AcFI₂, Te incorporated on the I sublattice (TeI) in a sheet, 1-in-18 replacement by HSE06 -> ionisation energy 6.59 eV
cubic BaZrO3 (Pm-3m), P substituting for O, 1 in 24 by PBEsol+SOC -> M_tot per cell 0.999 μ_B, largest single-site spin moment (m_max) 0.301 μ_B, largest orbital moment magnitude on any atom 0.001 μ_B
V2Pd5Au (I4/mmm) by HSEsol (remark: not the ground state) -> net spin moment 0.48 μB/atom
rhombohedral SrNi₂As₂O₈ (#148), N incorporated on the O sublattice (NO) (4-fold site), 1-in-32 replacement by r2SCAN -> M_tot per cell 17 μ_B, largest single-site spin moment (m_max) 1.690 μ_B
LaIrSn3 (I4mm) by optPBE-vdW -> computed band gap 0.00 eV
rhombohedral CaPS₃ (#148) by rVV10 -> reciprocal of the direction-averaged inverse hole effective mass 1.480 mₑ, modulus of rigidity (Hill average) 14.96 GPa, E_Hill 37.79 GPa, elastic stiffness c11 74.01 GPa, elastic stiffness c12 25.06 GPa
LaZnIn (P63mc), Sn substituting for In, 1 in 8 by MACE-MPA-0 (machine-learned potential) -> substitution energy -0.46 eV
rhombohedral GaAl₆P₄As₃ (#160), neutral H interstitial defect (Hᵢ), 42-site supercell by HSE06 -> computed energy separation between the highest filled and lowest empty states 0.000 eV
tetragonal VMnIr₂ (#123), neutral Mn vacancy (Vac(Mn)), 32-site supercell by r2SCAN (remark: doubtful) -> average outward breathing displacement of the defect's nearest neighbours -0.067 Å, maximum atomic displacement in the host lattice 0.139 Å
orthorhombic Sn₂S₂TeSe (#26) by LDA -> computed band gap 0.00 eV
monoclinic tungsten diarsenide (WAs₂) (#12), neutral Au interstitial defect (Auᵢ), 36-site supercell by r2SCAN -> maximum atomic displacement in the host lattice 0.516 Å
orthorhombic ScIrGa₂ (#63), (110) surface plane, film 7.7 angstroms in thickness by r2SCAN+rVV10 -> surface energy 2.06 J/m²
tetragonal TiNb₂Ru₃ (#123), (101) surface plane, film 11.6 angstroms in thickness by OFR2 -> mean density of states in a window of roughly ±0.2 eV centred on E_F 0.662 states/eV per atom
monoclinic Tl₃CdSb (#11) by r2SCAN -> computed band gap 0.00 eV
tetragonal Ga₂Mg₅Bi (#139) by LAK (remark: doubtful: it includes the strain energy of another functional's geometry) -> heat of formation 0.02 eV per atom
orthorhombic TiNb₃B₄ (#25), Ga incorporated on the B sublattice (GaB) (site 4 of 4), 1-in-16 replacement by r2SCAN+SOC (remark: doubtful: it includes the strain energy of another functional's geometry) -> substitution energy 2.18 eV